| Compound | Symmetry | Case | Functional | Result |
|---|---|---|---|---|
| alpha-GaN | - | complex of an indium-on-gallium substitution and a missing gallium atom, charge -1, spin 1, about Cs symmetry, nucleus: Ga with 4 N at 1.87 to 1.97 Å, 3.86 Å from the atom with the most spin | HSE06 | ⁶⁹Ga quadrupole coupling constant -26.5 MHz; nuclear quadrupole coupling asymmetry η 0.04; atomic spin population (Voronoi partitioning) -0.002 electrons; integrated p spin density inside the atomic PAW sphere -0.001 electrons |
| β-Ga2O3 | C2/m | Ca on Ga's site, charge +1, spin 1, on the Ga site with 6 O at a mean 2.00 Å, about C1 symmetry, nucleus: Ga with 4 O at 1.81 to 1.91 Å, 1.91 Å from the atom with the most spin | DD-PBE0 on HSE06 geometries | ⁶⁹Ga quadrupole coupling constant 38.2 MHz; atomic spin population (Voronoi partitioning) -0.005 electrons |